Computed values

- trigonal ordered Ge0.75Si0.25 (P3m1): DFT-LDA theoretical highest occupied to lowest unoccupied eigenvalue gap 0.176 eV
- monoclinic TiAu4 (C2/m), Li_Au center, substituted fraction x = 1/24: SevenNet-l3i5 (machine-learned potential) substitutional energy -0.85 eV
- monoclinic CuCdAlTe3 (Cm): HISS theoretical minimum vertical band gap 1.868 eV
- monoclinic lead(IV) oxide (C2/m): r²SCAN (remark: doubtful: the gap is so narrow that the bands may be crossed or inverted) theoretical band-gap energy 0.07 eV [experiment: PbO2 (β, P42/mnm): optical gap = 1.7 eV]
- monoclinic Cd2SnBr6 (C2/m): SOGGA relative permittivity ε_r (electronic contribution, averaged over directions) 4.400, zero-frequency electronic refractive index (directional average) 2.098
- monoclinic Nb4Ru (C2/m): r2SCAN+SOC theoretical band-gap energy 0.00 eV
- hexagonal AsSeCl (P63mc), isolated sheet, 2-layer-thick film: DFT-LDA (remark: doubtful) ionization potential 6.76 eV
- perovskite Ti3AlC, Zn_Al center, substituted fraction x = 1/8: HSE electronic DOS in a window of about ±0.4 eV centered on the Fermi energy 0.437 states/eV per atom
- tetragonal WFe5Al4(101) surface (P4/mmm), 5.6 Å thick film: PBEsol+DMFT largest lasting magnetic moment of any d shell in the paramagnetic regime 2.432 Bohr magnetons, maximum instantaneous local moment of a d shell 2.651 Bohr magnetons
- monoclinic Ca4Ir2Rh2AlGa (C2): r2SCAN-L (remark: doubtful: it includes the strain energy of another functional's geometry) alloy formation enthalpy from the Imm2 parent compounds Ca2IrRhGa and Ca2IrRhAl 0.137 meV per atom
- LaGa2Si2 (P-3m1), Sb substituting for Si, 1 in 18: PET-MAD-S 1.6 (machine-learned potential) substitutional energy -0.16 eV
- monoclinic SrAuSbTe3 (P21/m): MACE-MPA-0 (machine-learned potential) E_form -0.62 eV atom⁻¹
- cubic titanium trialuminide, Pb_Ti center, 12.5% Pb substitution: r2SCAN+SOC electronic DOS in a window of about ±0.4 eV centered on the Fermi energy 0.516 states/eV per atom
- α-OsP4 (P21/c), Co substituting for Os, 1 in 6: r²SCAN substitutional energy 0.83 eV
- NiAuSnSb, thin film exposing the (11-20) face, thickness ≈ 10 Å, indices referred to the ordered cell, Pb substituted for the outermost Sn: HSEsol electronic DOS in a window of about ±0.2 eV centered on the Fermi energy 0.368 states/eV per atom
- Ta4AlC3 MAX phase, Na_Ta center (3-fold site), 12.5% Na substitution: r²SCAN electronic DOS in a window of about ±0.4 eV centered on the Fermi energy 0.285 states/eV per atom
- rhombohedral HfCoPtIn (R3m): PBEsol+DMFT largest lasting magnetic moment of any d shell in the paramagnetic regime 1.284 Bohr magnetons, maximum instantaneous local moment of a d shell 1.682 Bohr magnetons
- LiSrBi (Pnma): r²SCAN E_form -1.01 eV atom⁻¹
- monoclinic CoRhSb4 (Pc): GGA-PBEsol E_form -0.35 eV atom⁻¹
- Ba2Sr7 (P-31m), neutral Ba vacancy, 27-atom cell, Sr-rich: rev-vdW-DF2 (remark: doubtful: it includes the strain energy of another functional's geometry) defect formation energy 1.21 eV
- tetragonal Mg2Rh5GaB2 (P4/mbm), Cl_B center, substituted fraction x = 1/8: mBEEF (remark: doubtful: it includes the strain energy of another functional's geometry) substitutional energy 4.88 eV
- rhombohedral Hf2Ti2VN5 (R-3m), Hf_V^{×} center, 40-site supercell: GGA-PBEsol electronic DOS in a window of about ±0.4 eV centered on the Fermi energy 0.423 states/eV per atom
- tetragonal BaAg2Ge2 (I4/mmm): vdW-DF3-opt2 electronic DOS in a window of about ±0.4 eV centered on the Fermi energy 0.373 states/eV per atom
- trigonal LaAlPb2 (P-3m1): r²SCAN maximum zone-centre phonon frequency ω_max of the modelled cell 220.9 cm⁻¹
- rhombohedral Sc8CS4 (R-3m), C_i^{×} center, 26 atoms per supercell, pure elements as reference: r²SCAN defect formation energy -2.24 eV
- tetragonal MnFe2Al (I4/mmm), W_Fe center, substituted fraction x = 1/16: r²SCAN (remark: doubtful: the moment doesn't fit the electron count, so bands are partly filled on this k-mesh) total spin magnetic moment of the cell 15.76 Bohr magnetons, largest local spin magnetic moment μ_spin 3.243 Bohr magnetons
- rhombohedral Ge2BiGaTe5 (R3m): r²SCAN (remark: doubtful: it includes the strain energy of another functional's geometry) E_form -0.12 eV atom⁻¹
- tetragonal CoPt2Cu (I4/mmm): PET-OMat-S (machine-learned potential) E_form -0.09 eV atom⁻¹
- rhombohedral Ba3W2O9 (R-3c), Ga_W center, substituted fraction x = 1/4: r²SCAN total spin magnetic moment of the cell 3 Bohr magnetons, largest local spin magnetic moment μ_spin 0.604 Bohr magnetons
- monoclinic MoRh4 (C2/m), Mn_Mo center, substituted fraction x = 1/6: HISS electronic DOS in a window of about ±0.4 eV centered on the Fermi energy 0.678 states/eV per atom, spin polarisation of the electronic states near the Fermi level 3.76 %, total spin magnetic moment of the cell 7.469 Bohr magnetons, largest local spin magnetic moment μ_spin 4.339 Bohr magnetons
- tetragonal Y3Pt12Ga (P4/mmm), V_Pt^{×} center (site 1 of 5), 32 atoms per supercell, pure elements as reference: PET-OMAD-S (machine-learned potential) defect formation energy 1.78 eV
- trigonal Zr3CuAl3Si2 (P31m), Si_Al^{×} center, 54 atoms per supercell, pure elements as reference: r2SCAN+SOC (remark: doubtful: it includes the strain energy of another functional's geometry) defect formation energy 0.69 eV